According to r2SCAN, manganese germanium diphosphide chalcopyrite (temperature: 300) has a share of the heat-carrying phonons' scattering that is by four-phonon collisions at 300 K by the Boltzmann equation in r2SCAN of 8.9 %, a free path beyond which half of the heat is carried at 300 K by the Boltzmann equation in r2SCAN of 127.9 nm and a rise in the lattice thermal conductivity in r2SCAN at 300 K with one isotope of each element of 2.3 %.
According to Boltzmann equation in r²SCAN, Ca9O2Sn3 (space group P-3m1) has a share of the lattice thermal conductivity that is tunnelling between modes at 300 K by the Boltzmann equation in r2SCAN of 9.99 %, a ratio of the best direction's lattice thermal conductivity to the worst's at 300 K by the Boltzmann equation in r2SCAN of 1.09, a lattice thermal conductivity in its worst direction at 300 K by the Boltzmann equation in r2SCAN of 4.00 W/(m K), a mean width of the phonons, as a share of their frequency, at 300 K by the Boltzmann equation in r2SCAN of 1.88 % and a mean lattice thermal conductivity in r2SCAN at 300 K of 4.2 W/(m K).
At the r²SCAN+rVV10 level, BiInPb (space group P63mc) shows a calculated band gap of 0.0 eV.
According to r²SCAN+U, at 0 K, by one route, ordered W0.5Mo0.5O3 (space group P1) has a spontaneous polarisation of 31.9 μC/cm².
According to r2SCAN, Cu14Si3Zn9 (space group R3m) has a ratio of the second-greatest to the greatest of the three principal plasma energies of 0.96, a share of sunlight that a flat surface absorbs of 32 %, a transmittance of daylight through a film 10 nm thick of 16 %, a plasmonic quality −ε1/ε2 at 633 nm of 0.39, a reflectance at 633 nm of 67 % and a contrast of the reflectance between polarisations at 633 nm of 6 points.
According to r²SCAN+U, the (10-12) surface of LiLuMo3O8 (space group P63mc) (remark: may be polar) has a surface energy of 1.5 J/m2.
At the AMSET without the carriers' screening of phonons (r²SCAN's bands fitted to HSE06's, with spin-orbit coupling) level, Pb4Se5Sr (space group R-3m) shows a mobility of electrons at 600 K by AMSET of 61 cm²/(V s), a peak power factor with electrons at 600 K by AMSET of 2.8 μW/(cm K²), a Seebeck coefficient with 10¹⁹ electrons per cm³ at 600 K by AMSET of -180 μV/K, a peak figure of merit with electrons at 600 K for an assumed lattice of 0.15, a mobility of electrons at 600 K by AMSET along the second-best axis of 85 cm²/(V s) and a rate at which polar phonons scatter electrons in the pure crystal at 600 K of 152.7 per ps.
According to r2SCAN, Ga2O5Zn2 (space group Cm) has an energy of formation of -1.8 eV/atom.
At the r2SCAN level, La2O7Sb2 (space group Fd-3m) shows a volume of 15 Å³/atom.
According to Boltzmann equation in the hybrid HSE06, GaO6Si2Tl (space group P1) (temperature: 300) has a mean lattice thermal conductivity at 300 K by the Boltzmann equation in HSE06 of 1.20 W/(m K), a lattice thermal conductivity in its worst direction at 300 K by the Boltzmann equation in HSE06 of 0.83 W/(m K), a ratio of the best direction's lattice thermal conductivity to the worst's at 300 K by the Boltzmann equation in HSE06 of 1.96, a mean width of the phonons, as a share of their frequency, in HSE06 at 300 K of 5.1 % and a share of the lattice thermal conductivity that is tunnelling between modes at 300 K by the Boltzmann equation in HSE06 of 41.46 %.
According to r²SCAN+rVV10, ordered Cd0.5Zn0.5I2 (space group I41cd) has a bulk modulus of 12 GPa.
At the r²SCAN+U level, FePd15O16 (space group Fmmm) shows a density of 7.92 g/cm³, an energy above competing phases of 28 meV/atom and a states at Fermi level of 0.17 per eV per atom.